Calculated properties

r2SCAN with spin–orbit coupling run on Hf2Na5F13 [C2/m], positive charge carriers (holes) (remark: The holes are so heavy that they may hop rather than move in bands, which the calculation assumes) finished: largest ratio of power factor to scattering time at 300 K = 16 ×10¹⁰ W/(m K² s), largest ratio of power factor to scattering time at 600 K = 17 ×10¹⁰ W/(m K² s), largest ratio of power factor to scattering time at 900 K = 17 ×10¹⁰ W/(m K² s)
r2SCAN with spin–orbit coupling run on antiperovskite Ba3SnO [Pm-3m], holes (remark: The undoped crystal's own electrons and holes change the coefficient by 10 μV/K or more up to 10¹⁹ per cm³ at 300 K, up to 10²⁰ at 600 K and up to 10²⁰ at 900 K, and the second set's often at heavier doping and lower temperature too. Those values hang on the overlap, and on giving electrons and holes the same relaxation time. r2SCAN can close a real gap. HSE06 gives these bands a gap of 0.04 eV) finished: (PF/τ)_max (300 K, abs(S) ≥ 100 μV/K) = 4.0 ×10¹⁰ W/(m K² s), (PF/τ)_max (600 K, abs(S) ≥ 100 μV/K) = 12 ×10¹⁰ W/(m K² s)
r2SCAN with spin–orbit coupling run on Pd2La2O5 [P42/m], electrons in the conduction band finished: largest ratio of power factor to scattering time at 300 K = 4.6 ×10¹⁰ W/(m K² s), largest ratio of power factor to scattering time at 600 K = 13 ×10¹⁰ W/(m K² s), largest ratio of power factor to scattering time at 900 K = 17 ×10¹⁰ W/(m K² s)
HSE06 with spin–orbit coupling run on Ca4Mg[B4O6(OH)6](CO3)2 [C2/m], electrons in the conduction band finished: largest ratio of power factor to scattering time at 300 K = 4.8 ×10¹⁰ W/(m K² s), largest ratio of power factor to scattering time at 600 K = 7.5 ×10¹⁰ W/(m K² s), largest ratio of power factor to scattering time at 900 K = 7.8 ×10¹⁰ W/(m K² s)
r2SCAN with spin–orbit coupling run on GaGeAsS [P3m1], electrons in the conduction band (remark: The undoped crystal's own electrons and holes change the coefficient by 10 μV/K or more up to 10¹⁸ per cm³ at 900 K, and the second set's often at heavier doping and lower temperature too. Those values hang on the gap, and on giving electrons and holes the same relaxation time. r2SCAN usually makes a gap too narrow. HSE06 gives these bands a gap of 1.50 eV) finished: largest ratio of power factor to scattering time at 300 K = 23 ×10¹⁰ W/(m K² s), largest ratio of power factor to scattering time at 600 K = 64 ×10¹⁰ W/(m K² s), largest ratio of power factor to scattering time at 900 K = 100 ×10¹⁰ W/(m K² s)
r2SCAN with spin–orbit coupling run on BiCa2Ba2SbS [I4mm], positive charge carriers (holes) (remark: The undoped crystal's own electrons and holes change the coefficient by 10 μV/K or more up to 10¹⁸ per cm³ at 600 K and up to 10¹⁹ at 900 K, and the second set's often at heavier doping and lower temperature too. Those values hang on the gap, and on giving electrons and holes the same relaxation time. r2SCAN usually makes a gap too narrow. HSE06 gives these bands a gap of 0.56 eV) finished: largest ratio of power factor to scattering time at 300 K = 4.8 ×10¹⁰ W/(m K² s), largest ratio of power factor to scattering time at 600 K = 11 ×10¹⁰ W/(m K² s), largest ratio of power factor to scattering time at 900 K = 16 ×10¹⁰ W/(m K² s)
r2SCAN with spin–orbit coupling run on CaCO3-IIIb [P-1], holes finished: largest ratio of power factor to scattering time at 300 K = 12 ×10¹⁰ W/(m K² s), largest ratio of power factor to scattering time at 600 K = 15 ×10¹⁰ W/(m K² s), largest ratio of power factor to scattering time at 900 K = 15 ×10¹⁰ W/(m K² s)
HSE06 with spin–orbit coupling run on NaI·2H2O [P-1], electrons finished: largest ratio of power factor to scattering time at 300 K = 2.6 ×10¹⁰ W/(m K² s), largest ratio of power factor to scattering time at 600 K = 7.1 ×10¹⁰ W/(m K² s), largest ratio of power factor to scattering time at 900 K = 13 ×10¹⁰ W/(m K² s)